First-principles data

[PBEsol] CoNi4Ag3 (Cmmm, #65): shear modulus (Hill average) = 61.20 GPa, Young's modulus (Hill average) = 164.2 GPa, highest zone-centre vibration of the computed cell = 255.7 cm⁻¹, Poisson's ratio (Hill average) = 0.341, longitudinal speed of sound in a polycrystal = 5.030 km/s, transverse speed of sound in a polycrystal = 2.469 km/s
[PBEsol] Ag2GeTe3 (Cc), Nb substituting for Ge, 1 in 6: substitution energy = 0.26 eV
[rev-vdW-DF2] WMoSSe3 (Pm, #6): volume = 19.9 Å³ per atom
[WC] La3Pd6Zn2Al (P-3m1), (10-10) surface, 4.9 Å film (remark: doubtful: it includes the strain energy of another functional's geometry): surface energy = 1.24 J/m²